Computed values

Calculations on a C atom (in a molecule with no bond to the surface; bonded to 2 H, N and C; one of 4 alike) of intact adsorbed SiH2(NEt2)2 on α-cristobalite SiO2(101) with 4.9 Q³ silanols/nm² (adsorption density 0.61 nm⁻²) with r2SCAN ΔSCF on r2SCAN+rVV10 geometries (remark: not checked against measurements) yield a core-level C 1s binding-energy shift (relative to C bonded to 2 H, N and C in gaseous SiH2(NEt2)2) of 0.46 eV, an initial-state part of the C 1s shift (relative to C bonded to 2 H, N and C in gaseous SiH2(NEt2)2) of 1.02 eV and a final-state (screening) part of the C 1s shift (relative to C bonded to 2 H, N and C in gaseous SiH2(NEt2)2) of -0.56 eV.